First-principles data

magnesium aluminate (001) (spinel structure) with a copper(111) overlayer was studied in r2SCAN+rVV10 (remark: this method failed a lab check: a work of adhesion's change between two substrates), where its work of separation W_sep equals 0.72 J m⁻², its work of adhesion Wad (at most 2γ_metal) equals 0.72 J m⁻² and its θc equals 128 °. a film of cubic zinc gallate (100) on tetragonal barium orthoplumbate (001) was studied in r2SCAN+rVV10 with HSE06 band edges, where its valence band lineup (film measured from the substrate) equals -2.41 eV and its conduction band lineup (film measured from the substrate) equals -0.40 eV. the diamond(100)–vanadium disilicide interface was studied in r2SCAN with HSE06 band edges (remark: this method failed its lab check), where its Schottky barrier to the conduction band equals 3.78 eV and its Schottky barrier to the valence band equals 1.52 eV. Within r2SCAN+rVV10 with HSE06 band edges, titanium dioxide (001) (brookite structure) with a silver(111) overlayer is found to have a Schottky barrier to the conduction band of 0.58 eV. When Ag on TiO2 is measured, the Schottky barrier for electrons is 0.9 eV (approximate, junction annealed in air at 250 C, I-V). a cubic erbium antimonide (100) contact on trigonal zirconium disulfide (0001) was studied in r2SCAN+rVV10 with HSE06 band edges (remark: this method failed a lab check: a barrier's change between two metals on one substrate; 4f levels left out), where its Schottky barrier to the conduction band equals 0.22 eV and its Schottky barrier to the valence band equals 1.45 eV. Within r2SCAN with HSE06 band edges, Ru2Si on Si(001), with segregated N (remark: this method failed its lab check) is found to have a Schottky barrier to the conduction band of 0.80 eV and a Schottky barrier to the valence band of 0.32 eV. Within HSE06 + SOC, CdTe/Cd0.875Mg0.125Se0.125Te0.875 on CdTe(001) is found to have a conduction band lineup (second layer measured from the first layer) of -0.040 eV, a valence band lineup (first layer measured from the second layer) of 0.091 eV, a computed Eg(first layer) of 1.266 eV and a computed Eg(second layer) of 1.318 eV. a film of α-Ge3N4(10-10) on tetragonal cadmium tin phosphide (110) was studied in r2SCAN+rVV10 with HSE06 band edges, where its valence band lineup (film measured from the substrate) equals -1.50 eV and its conduction band lineup (film measured from the substrate) equals 1.13 eV.